Simulation summary

formula, system, functional, remark, average energy above EV of the second-lowest minority-spin W d-derived level in the CB [eV], minimum of the second-lowest minority-spin W d-derived conduction-band level relative to the valence band maximum [eV], "top of the second-lowest minority-spin W d state within the conduction band, measured from the VBM [eV]", "fractional occupancy of the second-lowest W d-derived level in the conduction band, minority spin [%]", tungsten fraction of the second-lowest minority-spin W d-derived level in the conduction band [%]
rutile GeO2 (P42/mnm) with W on 4.17% of the Ge sites (1.5×10²¹ cm⁻³), "periodic array of neutral dopants, at the undoped r2SCAN lattice, site symmetry mmm, no spin-orbit coupling", HSE06 on r²SCAN geometries, "not checked against measurements; another form is close in energy, and other methods may prefer it", 5.98, 5.83, 6.26, 0.0, 63